{"formula": "monoclinic ordered Cd0.5Zn0.5S (010) surface", "sg": "Cm, monoclinic", "case": "9.8 Å thick film", "xc": "HSE06", "calculated band-gap energy [eV]": 2.92}
{"formula": "orthorhombic HfZrS (hafnium zirconium sulfide)", "sg": "Imm2, orthorhombic", "xc": "r²SCAN", "formation energy referenced to the P63/mmc phases of Hf2S and Zr2S [meV atom⁻¹]": 1.539}
{"formula": "Ga4NPAs2", "sg": "I-42m", "case": "Ge substituting for Ga, 1 in 16", "xc": "r²SCAN", "remark": "doubtful", "ΔE_sub [eV]": 1.45}
{"formula": "1T-TaSe2", "xc": "r²SCAN", "calculated band-gap energy [eV]": 0.00, "experiment": "TaSe2 (2H, P63/mmc): band gap = 0 eV (a metal, no gap)"}
{"formula": "PbSnTe2 (lead tin telluride)", "case": "(11-20)-oriented slab, ≈9-Å-thick layer, film plane {110} in the underlying cubic frame, outermost Te exchanged for S", "xc": "r²SCAN", "VBM depth below vacuum [eV]": 4.51}
{"formula": "rhombohedral SrS2O6", "sg": "R3, rhombohedral", "xc": "rVV10", "mean atomic volume [A^3/atom]": 18.8}
{"formula": "tetragonal Rb2GeCl4Br2", "sg": "I4/mmm, tetragonal", "case": "Te_Cl center, 1/16 substitution", "xc": "DD-r2SCANH", "calculated widest band gap in the vicinity of the Fermi level [eV]": 2.860, "calculated gap between the highest occupied and lowest unoccupied levels [eV]": 2.860, "total spin moment per cell [μ_B]": 1, "maximum local spin moment [μ_B]": 0.633}
{"formula": "tetragonal Ba2TbNbO6 (barium terbium niobium oxide)", "sg": "I4/m, tetragonal", "xc": "PBEsol", "calculated band-gap energy [eV]": 0.21}